DFT results

We ran GW (G₀W₀@PBE) on Sb2Se2Te (R-3m, rhombohedral) (+3% biaxial strain in the (0001) plane, other dimensions held) and found that its calculated minimum vertical band gap is 0.403 eV.

When ordered In0.5Ga0.5P0.5As0.5 (R3m, rhombohedral) (+2% biaxial strain in the (0001) plane, other dimensions held) is calculated with HSE06@PBE (remark: doubtful: a single step from semilocal orbitals may not be sound here), the calculated minimum vertical band gap is 0.160 eV.

We ran GGA-PBEsol on Cs2CdSnBr2Cl4 (I4/mmm, tetragonal) and found that its calculated minimum vertical band gap is 2.237 eV.

We ran PBE0@PBE on ordered Hf0.5Zr0.5O2 (P21, monoclinic) and found that its calculated minimum vertical band gap is 6.491 eV.

We ran HSEsol on orthorhombic La2Ti2O7 (Cmc21, orthorhombic) (-1% biaxial strain in the (010) plane) and found that its calculated minimum vertical band gap is 4.482 eV. In experiments on unstrained La2Ti2O7 (monoclinic perovskite, P21), the band gap is 3.8 eV.

When Ca2PH (P-6m2, hexagonal) (at 6 GPa) is calculated with AM05, the calculated minimum vertical band gap is 1.887 eV.

When cotunnite (PbCl2) (Pnma, orthorhombic) (+4.5% biaxial strain in the (001) plane, other dimensions held) is calculated with GGA-PBEsol, the calculated minimum vertical band gap is 3.752 eV. In the lab, unstrained PbCl2 (orthorhombic, Pnma) shows a band gap of 4.88 eV (298 K).

When a 2D sheet of Sn3Se5S (+2% biaxial strain in its plane) is calculated with HSE (remark: doubtful: the step to a band edge, which was taken from another method's bands, may not hold here), the calculated minimum vertical band gap is 1.935 eV.

We ran HSE06@PBE on HfGeO4 (P-4m2, tetragonal) and found that its calculated minimum vertical band gap is 2.618 eV.

When ordered NaCl0.8Br0.2 (R-3m, rhombohedral) (-2.25% biaxial strain in the (0001) plane) is calculated with optB88-vdW, the calculated minimum vertical band gap is 4.160 eV.

We ran HSE06@PBE on BiSeCl (Pnma, orthorhombic) (+2.25% shear strain between [010] and [001]) and found that its calculated minimum vertical band gap is 2.397 eV.

We ran HSE06@PBE on In2GaP3 (Imm2, orthorhombic) and found that its calculated minimum vertical band gap is 1.641 eV.